Calculated properties

Q: What does DFT-r2SCAN give for Y₂NiC₄ (#72)?
A: The formation energy from the elements is -0.37 eV/atom.

Q: What does DFT-r2SCAN give for Ti₆CuC₄ (#63)?
A: The formation energy from the elements is -0.80 eV/atom.

Q: What does r²SCAN+U+rVV10 give for TlCdMnBr₅ (#15)?
A: The formation energy from the elements is -1.05 eV/atom.

Task: estimate the DFT-r2SCAN result for ZrTi₅Ru₆ (#71).
Answer: formation energy from the elements -0.79 eV/atom